With PBEsol+DMFT, we obtain for a zirconium atom occupying a lanthanum lattice site (Zr_La) in LaRuAsO in P4/nmm, #129 (Zr doping level: 12.5%) a largest lasting magnetic moment of any d shell in the paramagnetic regime of 0.061 μ_B and a largest instantaneous d-electron local moment of 1.471 μ_B.